Computed values

r2SCAN meta-GGA gives orthorhombic Na4Ag2SbP (space group No. 38) a silver 4d occupation number per atom of 9.8, a band center ε_4d − E_VBM of occupied Ag states of -4.41 eV, an antimony 5s occupation number per atom of 1.7, a band center ε_5s − E_VBM of occupied Sb states of -8.62 eV, an antimony 5p occupation number per atom of 4.5 and a band center ε_5p − E_VBM of occupied Sb states of -1.41 eV.
r2SCAN meta-GGA predicts that tetragonal MnZn6Al (space group No. 123) has a manganese 3d occupation number per atom of 5.8, an E_F-referenced center of mass of the occupied Mn 3d partial DOS of -3.06 eV, a zinc 3d occupation number per atom of 10, an E_F-referenced center of mass of the occupied Zn 3d partial DOS of -7.87 eV, an aluminum 3p occupation number per atom of 3.4 and an E_F-referenced center of mass of the occupied Al 3p partial DOS of -4.40 eV.
r2SCAN meta-GGA predicts that tetragonal La2Pd3Al4Si (space group No. 115) has a lanthanum 5d occupation number per atom of 2.1, an E_F-referenced center of mass of the occupied La 5d partial DOS of -2.28 eV, a lanthanum 4f occupation number per atom of 0.2, an E_F-referenced center of mass of the occupied La 4f partial DOS of -1.85 eV, a palladium 4d occupation number per atom of 9.3 and an E_F-referenced center of mass of the occupied Pd 4d partial DOS of -3.62 eV.
r2SCAN meta-GGA predicts that tetragonal La2CoPd3Ge4 (space group No. 99) has a lanthanum 5d occupation number per atom of 2.2, an E_F-referenced center of mass of the occupied La 5d partial DOS of -2.61 eV, a lanthanum 4f occupation number per atom of 0.2, an E_F-referenced center of mass of the occupied La 4f partial DOS of -1.94 eV, a cobalt 3d occupation number per atom of 8.0 and an E_F-referenced center of mass of the occupied Co 3d partial DOS of -1.42 eV.
r2SCAN meta-GGA gives orthorhombic La3Pd4Sn4 (space group No. 71) a lanthanum 5d occupation number per atom of 2.1, an E_F-referenced center of mass of the occupied La 5d partial DOS of -2.38 eV, a lanthanum 4f occupation number per atom of 0.2, an E_F-referenced center of mass of the occupied La 4f partial DOS of -1.95 eV, a palladium 4d occupation number per atom of 9.3 and an E_F-referenced center of mass of the occupied Pd 4d partial DOS of -3.48 eV.
r2SCAN meta-GGA predicts that ThNiCd (space group Cmcm) has a thorium 6d occupation number per atom of 3.2, an E_F-referenced center of mass of the occupied Th 6d partial DOS of -2.42 eV, a thorium 5f occupation number per atom of 0.6, an E_F-referenced center of mass of the occupied Th 5f partial DOS of -1.71 eV, a nickel 3d occupation number per atom of 8.8 and an E_F-referenced center of mass of the occupied Ni 3d partial DOS of -2.29 eV.
r2SCAN meta-GGA predicts that Ca3RhCu (space group Pmmn) has a rhodium 4d occupation number per atom of 9.0, an E_F-referenced center of mass of the occupied Rh 4d partial DOS of -1.82 eV, a copper 3d occupation number per atom of 9.9 and an E_F-referenced center of mass of the occupied Cu 3d partial DOS of -2.92 eV.
r2SCAN meta-GGA predicts that TiWCrMn (space group F-43m) has a titanium 3d occupation number per atom of 2.9, an E_F-referenced center of mass of the occupied Ti 3d partial DOS of -1.89 eV, a tungsten 5d occupation number per atom of 5.0, an E_F-referenced center of mass of the occupied W 5d partial DOS of -2.68 eV, a chromium 3d occupation number per atom of 5.3 and an E_F-referenced center of mass of the occupied Cr 3d partial DOS of -1.68 eV.
r2SCAN meta-GGA predicts that triclinic LaAu5S4 (space group No. 2) has a lanthanum 5d occupation number per atom of 1.6, a lanthanum 4f occupation number per atom of 0.2, a band center ε_4f − E_VBM of occupied La states of -1.91 eV, a gold 5d occupation number per atom of 9.6, a band center ε_5d − E_VBM of occupied Au states of -3.62 eV and a sulfur 3p occupation number per atom of 4.7.
r2SCAN meta-GGA predicts that tetragonal Cu3Ag5 (space group No. 99) has a copper 3d occupation number per atom of 9.8, an E_F-referenced center of mass of the occupied Cu 3d partial DOS of -2.70 eV, a silver 4d occupation number per atom of 9.9 and an E_F-referenced center of mass of the occupied Ag 4d partial DOS of -4.92 eV.
r2SCAN meta-GGA predicts that orthorhombic Pd2Cu3Zn3 (space group No. 47) has a palladium 4d occupation number per atom of 9.5, an E_F-referenced center of mass of the occupied Pd 4d partial DOS of -3.59 eV, a copper 3d occupation number per atom of 9.8, an E_F-referenced center of mass of the occupied Cu 3d partial DOS of -3.09 eV, a zinc 3d occupation number per atom of 10 and an E_F-referenced center of mass of the occupied Zn 3d partial DOS of -7.72 eV.
r2SCAN meta-GGA gives Sr3In4Ge2 (space group C2/m) an indium 5s occupation number per atom of 1.2, an E_F-referenced center of mass of the occupied In 5s partial DOS of -6.07 eV, an indium 5p occupation number per atom of 2.3, an E_F-referenced center of mass of the occupied In 5p partial DOS of -2.85 eV, a germanium 4s occupation number per atom of 1.5 and an E_F-referenced center of mass of the occupied Ge 4s partial DOS of -8.62 eV.
r2SCAN+rVV10 predicts that tetragonal SrAl2Te4 (space group No. 87) has an aluminum 3p occupation number per atom of 1.8, a tellurium 5s occupation number per atom of 1.7, a band center ε_5s − E_VBM of occupied Te states of -10.33 eV, a tellurium 5p occupation number per atom of 4.6 and a band center ε_5p − E_VBM of occupied Te states of -1.80 eV.
r2SCAN meta-GGA gives monoclinic CsCuCdO2 (space group No. 13) an oxygen 2p occupation number per atom of 5.2 and a band center ε_2p − E_VBM of occupied O states of -2.77 eV.
r2SCAN+rVV10 gives monoclinic Tl3BiSc2Te6 (space group No. 12) a scandium 3d occupation number per atom of 1.6, a band center ε_3d − E_VBM of occupied Sc states of -2.80 eV, a tellurium 5s occupation number per atom of 1.8, a band center ε_5s − E_VBM of occupied Te states of -11.48 eV, a tellurium 5p occupation number per atom of 4.5 and a band center ε_5p − E_VBM of occupied Te states of -2.95 eV.
r2SCAN+U predicts that monoclinic CuZn2TeO6 (space group No. 14) has a tellurium 5p occupation number per atom of 1.2, a band center ε_5p − E_VBM of occupied Te states of -5.71 eV, an oxygen 2p occupation number per atom of 5.2 and a band center ε_2p − E_VBM of occupied O states of -2.89 eV.
r2SCAN meta-GGA predicts that orthorhombic Ta6Nb5Rh (space group No. 71) has a tantalum 5d occupation number per atom of 3.9, an E_F-referenced center of mass of the occupied Ta 5d partial DOS of -1.86 eV, a niobium 4d occupation number per atom of 4.4, an E_F-referenced center of mass of the occupied Nb 4d partial DOS of -1.78 eV, a rhodium 4d occupation number per atom of 8.1 and an E_F-referenced center of mass of the occupied Rh 4d partial DOS of -3.24 eV.
r2SCAN+rVV10 gives orthorhombic C6H11N2O4P (space group No. 20) an oxygen 2p occupation number per atom of 4.7, a band center ε_2p − E_VBM of occupied O states of -3.58 eV, a nitrogen 2p occupation number per atom of 4.1 and a band center ε_2p − E_VBM of occupied N states of -3.98 eV.
r2SCAN meta-GGA gives orthorhombic Ga5Ge (space group No. 65) a germanium 4p occupation number per atom of 2.4 and an E_F-referenced center of mass of the occupied Ge 4p partial DOS of -3.77 eV.
r2SCAN+rVV10 gives C10H10N4O (space group P-1) a carbon 2p occupation number per atom of 2.8, a band center ε_2p − E_VBM of occupied C states of -4.89 eV, a hydrogen 1s occupation number per atom of 0.6, a band center ε_1s − E_VBM of occupied H states of -5.42 eV, an oxygen 2p occupation number per atom of 5.1 and a band center ε_2p − E_VBM of occupied O states of -3.02 eV.
r2SCAN+rVV10 gives monoclinic PbInS2Cl (space group No. 11) a lead 6s occupation number per atom of 1.9, a band center ε_6s − E_VBM of occupied Pb states of -6.60 eV, a lead 6p occupation number per atom of 1.5, an indium 5s occupation number per atom of 0.9, a band center ε_5s − E_VBM of occupied In states of -6.19 eV and an indium 5p occupation number per atom of 1.5.
r2SCAN meta-GGA predicts that Lu(TeO3)Br (space group Pnma) has a tellurium 5p occupation number per atom of 1.9, a band center ε_5p − E_VBM of occupied Te states of -3.98 eV, a bromine 4p occupation number per atom of 5.5, a band center ε_4p − E_VBM of occupied Br states of -0.97 eV, an oxygen 2p occupation number per atom of 5.0 and a band center ε_2p − E_VBM of occupied O states of -2.47 eV.
r2SCAN meta-GGA predicts that rhombohedral Tm3Pt4 (space group No. 148) has a thulium 5d occupation number per atom of 2.0, an E_F-referenced center of mass of the occupied Tm 5d partial DOS of -3.32 eV, a platinum 5d occupation number per atom of 9.0 and an E_F-referenced center of mass of the occupied Pt 5d partial DOS of -3.38 eV.
r2SCAN meta-GGA predicts that monoclinic Y8Ag2Ga (space group No. 12) has a gallium 4p occupation number per atom of 2.6 and an E_F-referenced center of mass of the occupied Ga 4p partial DOS of -1.79 eV.
r2SCAN meta-GGA gives tetragonal MgVPt6 (space group No. 123) a vanadium 3d occupation number per atom of 3.7, an E_F-referenced center of mass of the occupied V 3d partial DOS of -2.38 eV, a platinum 5d occupation number per atom of 9.0 and an E_F-referenced center of mass of the occupied Pt 5d partial DOS of -3.65 eV.
r2SCAN meta-GGA gives tetragonal Nb2MnRu (space group No. 123) a niobium 4d occupation number per atom of 4.1, an E_F-referenced center of mass of the occupied Nb 4d partial DOS of -3.32 eV, a manganese 3d occupation number per atom of 5.9, an E_F-referenced center of mass of the occupied Mn 3d partial DOS of -2.38 eV, a ruthenium 4d occupation number per atom of 7.3 and an E_F-referenced center of mass of the occupied Ru 4d partial DOS of -3.48 eV.
r2SCAN meta-GGA gives trigonal AcScUO6 (space group No. 163) a uranium 6d occupation number per atom of 1.7, a band center ε_6d − E_VBM of occupied U states of -3.12 eV, a uranium 5f occupation number per atom of 2.4, a band center ε_5f − E_VBM of occupied U states of -1.71 eV, an oxygen 2p occupation number per atom of 4.7 and a band center ε_2p − E_VBM of occupied O states of -1.93 eV.
r2SCAN meta-GGA predicts that aragonite CaCO3 (space group Pnma) has a carbon 2p occupation number per atom of 1.4, a band center ε_2p − E_VBM of occupied C states of -6.10 eV, an oxygen 2p occupation number per atom of 4.9 and a band center ε_2p − E_VBM of occupied O states of -3.18 eV.
r2SCAN meta-GGA predicts that orthorhombic HfTiAuN (space group No. 63) has a nitrogen 2p occupation number per atom of 4.1 and an E_F-referenced center of mass of the occupied N 2p partial DOS of -5.50 eV.
r2SCAN+rVV10 predicts that tetragonal Au2InAlSe4 (space group No. 82) has a selenium 4p occupation number per atom of 4.6 and an E_F-referenced center of mass of the occupied Se 4p partial DOS of -3.66 eV.
r2SCAN+rVV10 gives triclinic C3H3KN10O2 (space group No. 2) a nitrogen 2p occupation number per atom of 3.1, a band center ε_2p − E_VBM of occupied N states of -5.04 eV, a hydrogen 1s occupation number per atom of 0.4 and a band center ε_1s − E_VBM of occupied H states of -7.51 eV.
r2SCAN meta-GGA predicts that triclinic La2SiO4(CN2) (space group No. 2) has a lanthanum 5d occupation number per atom of 1.1, a band center ε_5d − E_VBM of occupied La states of -3.53 eV, a lanthanum 4f occupation number per atom of 0.2, a band center ε_4f − E_VBM of occupied La states of -2.45 eV, a silicon 3p occupation number per atom of 0.8 and a band center ε_3p − E_VBM of occupied Si states of -4.57 eV.